Computed values

Ni(111) with an adatom, reaction Ni(CO)* → Ni(CO)(g) at the added Ni atom (originally bonded to 3 Ni), 1.30 nm² surface cell by RPBE//r²SCAN+rVV10 (remark: not checked against measurements) => desorption energy of the etch product 1.94 eV
bare bixbyite Y2O3(111), reaction Y(OCH3)3* + 3 H* (on O) → Y vacancy holding 3 H + Y(OCH3)3(g) at a top Y atom (originally bonded to 5 O), 1.94 nm² cell by rev-vdW-DF2//r²SCAN+rVV10 (remark: not checked against measurements) => desorption energy of the etch product 6.77 eV